Q: What does LDA give for CaZrO$_{3}$ in its perovskite form ((001) film at +3% biaxial strain, space group Cc, pseudocubic axes a ≤ b, single domain at 0 K and fixed strain) (remark: not checked against measurements)?
A: The relative permittivity normal to the film between −1 and +1 MV/cm is 19.6, the out-of-plane induced polarization at 1 MV/cm (stiffer sense) is 1.64 μC/cm² and the stored energy density at an out-of-plane field of 1 MV/cm in the stiffer direction is 0.82 J/cm³.

Q: What does r2SCAN+rVV10 with PBEsol's Born charges and ε∞ give for a perovskite SrTiO$_{3}$/LaAlO$_{3}$ (001) superlattice (3 and 1 cation planes in turn, stress-free, space group P4bm, pseudocubic axes a ≤ b, single domain at 0 K and fixed strain) (remark: this method missed its lab check; omits the quantum motion that keeps real SrTiO3 non-polar)?
A: The mean out-of-plane relative permittivity over a field sweep of ±1 MV cm⁻¹ is 39.1, the polarization induced by 1 MV/cm (normal to the layers, in the stiffer sense) is 3.25 μC/cm², the energy density stored at 1 MV/cm (normal to the layers, in the stiffer sense) is 1.60 J/cm³, the polarization induced by 1 MV/cm (normal to the layers, in the softer sense) is 3.49 μC/cm² and the energy density stored at 1 MV/cm (normal to the layers, in the softer sense) is 1.76 J/cm³.